Q: What does r2SCAN+rVV10 give for Ca3Sn2Se5 (I4/mmm)?
A: The density is 4.74 g/cm³, the energy above competing phases is 27 meV/atom and the cohesive energy is 4.27 eV/atom.

Q: What does DFT (r2SCAN) give for Ca2Sc5As5S2 (I4/mmm, no. 139)?
A: The density is 4.16 g/cm³, the energy above competing phases is 32 meV/atom, the cohesive energy is 4.99 eV/atom and the states at Fermi level is 0.07 per eV per atom.

Q: What does r2SCAN+rVV10 give for CsB2C4N (P3)?
A: The density is 3.05 g/cm³, the cohesive energy is 6.56 eV/atom and the states at Fermi level is 0.005 per eV per atom.

Q: What does r2SCAN+rVV10 give for CsVN2 (Fd-3m, no. 227)?
A: The density is 4.94 g/cm³, the energy above competing phases is -198 meV/atom and the cohesive energy is 4.85 eV/atom.

Q: What does r2SCAN+rVV10 give for NaScMg2Hf2 (P-6m2, no. 187)?
A: The density is 5.50 g/cm³, the cohesive energy is 3.59 eV/atom and the states at Fermi level is 1.166 per eV per atom.

Q: What does r2SCAN+U+rVV10 give for Fe9Si12B3O40NH8 (Cm, no. 8)?
A: The density is 2.47 g/cm³ and the energy above competing phases is 44 meV/atom.

Task: estimate the DFT (r2SCAN) result for HoScRe3Os (R3m).
Answer: density 15.06 g/cm³ and states at Fermi level 0.762 per eV per atom

Task: estimate the DFT (r2SCAN) result for In3GaAl4As8 (P-4, no. 81).
Answer: density 4.70 g/cm³, energy above competing phases 9 meV/atom and cohesive energy 3.46 eV/atom